[r²SCAN+rVV10] MgSc6Te8 [Fm-3m]: mean net atomic charge of Mg from Bader analysis = 1.64 e, mean net atomic charge of Sc from Bader analysis = 1.58 e, mean net atomic charge of Te from Bader analysis = -1.39 e
[r²SCAN] NbGaPbO₅ [#15]: mean net atomic charge of Pb from Bader analysis = 1.49 e, mean net atomic charge of Ga from Bader analysis = 1.95 e, mean net atomic charge of Nb from Bader analysis = 2.91 e, mean net atomic charge of O from Bader analysis = -1.27 e
[r²SCAN+rVV10] MnLiFrSe₂ [#119]: mean net atomic charge of Fr from Bader analysis = 0.79 e, mean net atomic charge of Li from Bader analysis = 0.87 e, mean net atomic charge of Mn from Bader analysis = 1.03 e, mean net atomic charge of Se from Bader analysis = -1.35 e
[r²SCAN+rVV10] Cd(H₂PO₃)₂·H₂O [#2]: mean net atomic charge of Cd from Bader analysis = 1.47 e, mean net atomic charge of H from Bader analysis = 0.25 e, mean net atomic charge of P from Bader analysis = 3.66 e, mean net atomic charge of O from Bader analysis = -1.47 e
[r²SCAN] Ga₄Ni₃Y [#123]: mean net atomic charge of Y from Bader analysis = 1.74 e, mean net atomic charge of Ni from Bader analysis = -0.77 e, mean net atomic charge of Ga from Bader analysis = 0.14 e
[r²SCAN] Pd₃TiSr₂Sb₄ [#115]: mean net atomic charge of Sr from Bader analysis = 1.44 e, mean net atomic charge of Ti from Bader analysis = 1.25 e, mean net atomic charge of Pd from Bader analysis = -0.75 e, mean net atomic charge of Sb from Bader analysis = -0.47 e
[r²SCAN+U] PuIn₂CsCl₆ [#5]: mean net atomic charge of Cs from Bader analysis = 0.89 e, mean net atomic charge of In from Bader analysis = 0.77 e, mean net atomic charge of Pu from Bader analysis = 2.06 e, mean net atomic charge of Cl from Bader analysis = -0.75 e
[r²SCAN] MgSc₂La [#71]: mean net atomic charge of La from Bader analysis = 0.32 e, mean net atomic charge of Sc from Bader analysis = 0.19 e, mean net atomic charge of Mg from Bader analysis = -0.70 e
[r²SCAN] C14 SrMg2 [P63/mmc]: mean net atomic charge of Sr from Bader analysis = 1.18 e, mean net atomic charge of Mg from Bader analysis = -0.59 e
[r²SCAN+U] CaCrO₅P [#15]: mean net atomic charge of Ca from Bader analysis = 1.64 e, mean net atomic charge of Cr from Bader analysis = 1.93 e, mean net atomic charge of P from Bader analysis = 3.87 e, mean net atomic charge of O from Bader analysis = -1.49 e
[r²SCAN] alpha-AgF₂ [#61]: mean net atomic charge of Ag from Bader analysis = 1.28 e, mean net atomic charge of F from Bader analysis = -0.64 e
[r²SCAN] Co₅Si₂B [#140]: mean net atomic charge of Co from Bader analysis = -0.09 e, mean net atomic charge of Si from Bader analysis = 0.36 e, mean net atomic charge of B from Bader analysis = -0.29 e
[r²SCAN+U] Cr₂AlBa₂F₁₁ [#145]: mean net atomic charge of Ba from Bader analysis = 1.77 e, mean net atomic charge of Al from Bader analysis = 2.63 e, mean net atomic charge of Cr from Bader analysis = 1.58 e, mean net atomic charge of F from Bader analysis = -0.85 e
[r²SCAN+rVV10] Bi₃Sr [#71]: mean net atomic charge of Sr from Bader analysis = 1.35 e, mean net atomic charge of Bi from Bader analysis = -0.45 e
[r²SCAN+U] TiMnTeO₆ [#163]: mean net atomic charge of Mn from Bader analysis = 1.64 e, mean net atomic charge of Ti from Bader analysis = 2.39 e, mean net atomic charge of Te from Bader analysis = 3.44 e, mean net atomic charge of O from Bader analysis = -1.24 e
[r²SCAN+rVV10] Na₅KTe₃ [#63]: mean net atomic charge of K from Bader analysis = 0.82 e, mean net atomic charge of Na from Bader analysis = 0.82 e, mean net atomic charge of Te from Bader analysis = -1.63 e
[r²SCAN+rVV10] AgLa₄Te₃ [#13]: mean net atomic charge of Ag from Bader analysis = -1.60 e, mean net atomic charge of La from Bader analysis = 1.49 e, mean net atomic charge of Te from Bader analysis = -1.45 e
[r²SCAN] Zr4CO [Pnc2]: mean net atomic charge of Zr from Bader analysis = 0.95 e, mean net atomic charge of C from Bader analysis = -2.31 e, mean net atomic charge of O from Bader analysis = -1.50 e
[r²SCAN] Fe2CoInN [P4/mmm]: mean net atomic charge of Fe from Bader analysis = 0.51 e, mean net atomic charge of Co from Bader analysis = 0.26 e, mean net atomic charge of In from Bader analysis = 0.19 e, mean net atomic charge of N from Bader analysis = -1.47 e
[r²SCAN] CuCaSb [#194]: mean net atomic charge of Ca from Bader analysis = 1.43 e, mean net atomic charge of Cu from Bader analysis = -0.27 e, mean net atomic charge of Sb from Bader analysis = -1.16 e
[r²SCAN] Gd3CuGeS7 [P63]: mean net atomic charge of Gd from Bader analysis = 1.95 e, mean net atomic charge of Cu from Bader analysis = 0.39 e, mean net atomic charge of Ge from Bader analysis = 1.44 e, mean net atomic charge of S from Bader analysis = -1.10 e
[r²SCAN] PdCo₂Rb₂S₄ [#12]: mean net atomic charge of Rb from Bader analysis = 0.82 e, mean net atomic charge of Co from Bader analysis = 0.61 e, mean net atomic charge of Pd from Bader analysis = 0.20 e, mean net atomic charge of S from Bader analysis = -0.77 e
[r²SCAN] NiCuZn4 [C2/m]: mean net atomic charge of Ni from Bader analysis = -0.31 e, mean net atomic charge of Cu from Bader analysis = -0.18 e, mean net atomic charge of Zn from Bader analysis = 0.12 e
[r²SCAN] HgPdSm [#189]: mean net atomic charge of Sm from Bader analysis = 1.57 e, mean net atomic charge of Pd from Bader analysis = -0.94 e, mean net atomic charge of Hg from Bader analysis = -0.64 e